Calculated properties

Calculations on CsNa2YBi2 (space group Pbcm) with r2SCAN meta-GGA yield a density of 4.81 g/cm³, an energy above competing phases of 27 meV/atom and a cohesive energy of 2.64 eV/atom.
With r2SCAN meta-GGA, we obtain for AlNb3O6 (space group P-1) a density of 5.24 g/cm³, an energy above competing phases of 92 meV/atom, a cohesive energy of 6.67 eV/atom and a states at Fermi level of 0.09 per eV per atom.
With r2SCAN+rVV10, we obtain for PtGaTaTe5 (space group P-3m1) a density of 8.16 g/cm³, an energy above competing phases of 52 meV/atom, a cohesive energy of 4.13 eV/atom and a states at Fermi level of 0.24 per eV per atom.
With r2SCAN+U, we obtain for Nb2VO5 (space group Cmcm) a density of 5.86 g/cm³, an energy above competing phases of 243 meV/atom and a states at Fermi level of 0.27 per eV per atom.